First-principles data

We ran DFT (r2SCAN) on Ag2O7P2 [C2/c] and found that its conduction-band effective mass is 3.50 m0.
We ran DFT (r2SCAN) on F6KRbZr [P-31c] and found that its electron effective mass in the ab plane is 1.8 m0 and its electron effective mass along the c axis is 2.1 m0.
We ran DFT (r2SCAN) on Co2PdZr2 [P4/mbm] and found that its Co quadrupolar coupling constant CQ (absolute value) is 43.0 MHz, its highest pure quadrupole resonance frequency of cobalt is 9.10 MHz, its EFG tensor eigenvalue Vzz for Pd is 9.53 ×10²¹ V/m², its asymmetry parameter η of the Pd EFG tensor is 0.00, its Pd quadrupolar coupling constant CQ (absolute value) is 152 MHz and its highest pure quadrupole resonance frequency of palladium is 45.6 MHz.
In experiments on Ge2Rb2S5 (monoclinic), the density is 3.11 g/cm³ (calculated from lattice parameters, X-ray). When Ge2Rb2S5 [C2/c] is calculated with r2SCAN+rVV10, the ΔE_hull is 0.0 meV/atom, the cohesive energy is 3.72 eV/atom and the theoretical density is 3.09 g/cc.
We ran DFT (r2SCAN) on Ag12AlSn3 [P4/mmm] and found that its 4d orbital population per Ag atom (occupied states) is 9.8, its occupied Ag 4d band center relative to the Fermi level is -5.08 eV, its 3p orbital population per Al atom (occupied states) is 2.5, its occupied Al 3p band center relative to the Fermi level is -3.46 eV, its 5s orbital population per Sn atom (occupied states) is 1.7 and its occupied Sn 5s band center relative to the Fermi level is -7.44 eV.
When BaNiSr [P21/m] is calculated with r2SCAN+rVV10, the worst-axis resistivity scaling figure of merit ρ0 × λ is 92.3 ×10⁻¹⁶ Ω m².
When Dy2OS2 [Pnma] is calculated with DFT (r2SCAN) (remark: 4f levels left out), the pressure coefficient of the band gap dE_g/dP is -40.7 meV/GPa, the calculated band-gap deformation potential dE_g/d ln V is 3.48 eV, the calculated volume deformation potential of the minimum direct band gap is 3.48 eV and the bulk modulus B is 85.3 GPa.
We ran DFT (r2SCAN) on Al5CaY4 [P4/mmm] and found that its width of the hyperbolic region is 0.00 eV and its mean imaginary dielectric constant ε₂ due to interband transitions at wavelengths of 800 to 2500 nm is 21.